Calculated properties

crystal & symmetry & case & functional & remark & result \\
\hline
BaMg2PNO8 & P3, trigonal & - & rSCAN & - & computed band gap 5.05 eV \\
Ti4Mn2FePd & I-4m2, tetragonal & - & PBEsol & - & V/N 13.2 Å³/atom \\
Sr2Pd4AuGa3 & P-4m2, tetragonal & - & WC & doubtful: it includes the strain energy of another functional's geometry & E_form -0.69 eV atom⁻¹ \\
ordered GaP0.5Sb0.5 & Cm, monoclinic & (0 1 0)-oriented surface, 10.2 Å thick film & r2SCAN & - & IP 5.09 eV \\
Ni2AuAgSn4 & C2/m & (010) surface, 4.1 Å film & PET-OMat-S (machine-learned potential) & - & γ_surf 0.69 J/m² \\
BaCoGa6 & P4/mmm, tetragonal & Cu_Co, 1 out of 4 & PBEsol & - & near-Fermi-level density of states (DOS, window half-width ≈ 0.4 eV) 0.436 states/eV per atom \\
SrMgZn2Si2 & P-3m1, trigonal & (11-20)-oriented surface, 4.2 Å thick film & MS-PBEl & - & IP 3.72 eV \\
Sc4PAsBi2 & P2/m & neutral Sc vacancy (next to 1 As, 3 Bi and 2 P), 32-atom cell & revTPSS & - & near-Fermi-level density of states (DOS, window half-width ≈ 0.4 eV) 0.362 states/eV per atom \\
Ta3Mo & P21/m & (010) surface, 9.2 Å film & HSE06 & - & E_vac − EF 4.87 eV \\
Ag2ZnIn2S5 & Cm & (010) surface, 4.0 Å film & r2SCAN & - & IP 5.67 eV \\
In6AlP5Sb2 & R3m & neutral In vacancy (site 1 of 6), 42-atom cell & r2SCAN & - & largest atomic spin magnetic moment 0.082 Bohr magnetons \\
YCuSe2 & P3m1, trigonal & - & DD-RSH-CAM & - & computed largest eigenvalue gap in the neighborhood of the Fermi level 2.144 eV; computed HOMO-LUMO gap 2.144 eV \\